First-principles data

compound & space group & theory & volume [Å³/atom] \\
\hline
HfS$_{3}$ & Cmcm & r2SCAN+rVV10 & 20.9 \\
CaBe2Ge2-type PrNi$_{2}$As$_{2}$ & - & r²SCAN & 16.7 \\
Mg$_{4}$RhPd$_{2}$Ag & R$\bar{3}$m & r²SCAN & 15.9 \\
La$_{2}$Ir$_{4}$AuSn$_{3}$ & P$\bar{4}$m2 & r²SCAN & 21.6 \\
La$_{12}$Ni$_{6}$Te & Im$\bar{3}$ & r²SCAN & 28.6 \\
ordered Ba$_{0.5}$Sr$_{0.5}$RhSi & P4mm & r2SCAN+rVV10 & 26.0 \\
NaCa$_{2}$ReO$_{6}$ & P2$_{1}$/c & r²SCAN & 12.4 \\
TiCrGaC & P$\bar{6}$m2 & r²SCAN & 12.7 \\
Ba$_{4}$AgGa$_{5}$Se$_{12}$ & P$\bar{4}$ & r2SCAN+rVV10 & 27.8 \\
Sc$_{8}$Ge$_{3}$PS$_{4}$ & R$\bar{3}$m & r²SCAN & 19.2 \\
ZrRhGa & Pnma & r²SCAN & 17.0 \\
CrTiVTe$_{4}$ & Cm & r²SCAN & 25.3 \\